First-principles data

According to r2SCAN+rVV10 on r2SCAN geometries, brittle cleavage parallel to the (111) crystallographic plane of BeSe (beryllium selenide) (F4̄3m, cubic) (cut between atomic planes 2.24 Å apart, with Be outermost on one side and Se on the other) (remark: not checked against measurements) has an ideal cleavage strength (rigid separation, estimated at the opening where the r2SCAN stress peaks) of 19.4 GPa.